Calculated properties

| compound | symmetry | system | theory | remark | result |
|---|---|---|---|---|---|
| Fe6BSi2 | P-62m | - | DFT-r2SCAN | - | length of lattice vector a 6.154 Å; unit-cell parameter c 2.937 Å; volumetric mass density 6.930 g/cm^3; avg. NN distance r_NN 2.248 Å; shortest center-to-vertex distance in the Fe coordination polyhedron 2.092 Å; distance from Fe to its farthest first-shell neighbor 2.937 Å |
| MnFe2Al4 | R-3m | at 5 GPa | DFT-PBEsol | doubtful | length of lattice vector a 4.099 Å; unit-cell parameter c 18.36 Å; volumetric mass density 5.120 g/cm^3; avg. NN distance r_NN 2.405 Å; shortest center-to-vertex distance in the Mn coordination polyhedron 2.477 Å; distance from Mn to its farthest first-shell neighbor 2.662 Å |